[hybrid DFT (HSE06)] Mg2SnGeN4 (Pmn2_1): computed E_gap = 2.75 eV
[B1WC] CaH2S2 (P-3m1): computed E_gap = 4.49 eV
[LAK] CaRuCoSi2 (I-4m2): computed E_gap = 0.00 eV
[r2SCANh] B2S3 (Cmc2_1): computed E_gap = 3.08 eV [measured: B2S3 (phase not stated): band gap = 3.7 eV]